## Bi₂MgSe₄ in R-3m, F on the Se site, Wyckoff 6c, x = 0, y = 0, z = 0.3, in the chemical potential limit that most favors the defect
r2SCAN+rVV10 with HSE06 band edges results
remark: further charges may be stable
formation energy with Fermi level at valence band top (charge +1): 0.97 eV
formation energy with Fermi level at valence band top (charge -1): 2.73 eV
formation energy with Fermi level at valence band top (charge -2): 4.38 eV
formation energy with Fermi level at valence band top (charge -3): 5.28 eV